DFT results

titanium substituting for Sc at the Σ3 (112)[11̄0] symmetric tilt grain boundary in L1₂ Al₃Sc, segregant areal density 0.61 nm^-2
functional: DFT-PBEsol
remark: not checked against measurements
segregation energy at the most favorable site relative to the corresponding bulk Al₃Sc site, negative if segregating: -0.44 eV